When S-site F (FS) in molybdenite (MoS2) (P63/mmc) (net spin 0 μB at charge +1 and 1 μB at charge 0) is calculated with HISS (remark: such values missed their lab check), the structural relaxation energy of the q = +1 state from the atomic positions of the q = 0 state is 0.43 eV, the SHR in charge state +1, from the geometry of charge state 0 is 13, the energy of the effective phonon mode at charge +1, 1D configuration coordinate for the +1/0 transition is 32 meV, the structural relaxation energy of the q = 0 state from the atomic positions of the q = +1 state is 0.30 eV, the SHR in charge state 0, from the geometry of charge state +1 is 13 and the energy of the effective phonon mode at charge 0, 1D configuration coordinate for the +1/0 transition is 22 meV.
We ran r2SCAN meta-GGA on the 24 In atoms in a-In–Ga–Zn–O with cation ratio In:Ga:Zn = 2:3:1 (defect-free, quenched sample 8) (remark: such values missed their lab check, which had only other elements; a learned potential made the glass) and found that its mean abs(C_Q) of In-115 over all sites is 202 MHz, its average absolute nuclear quadrupole coupling constant (C_Q) of ¹¹⁵In for the 10 sites with 5-fold oxygen coordination is 226 MHz and its average absolute nuclear quadrupole coupling constant (C_Q) of ¹¹⁵In for the 13 sites with 6-fold oxygen coordination is 188 MHz.